r²SCAN gives LuSnSbO6 (P312) a net magnetic moment of 0.00 μB/atom.